1. InAl3P4 (P-43m, cubic), Sn substitutional on P (Sn_P), an ordered alloy: DFT-HSE06 nearest-neighbor Sn-Al distance (charge state +2) 2.64 Å, tin displacement from the lattice site in the +2 charge state 0.35 Å, nearest-neighbor Sn-Al distance (charge state +1) 2.60 Å, tin displacement from the lattice site in the +1 charge state 0.24 Å, nearest-neighbor Sn-Al distance (charge state 0) 2.57 Å, tin displacement from the lattice site in the 0 charge state 0.10 Å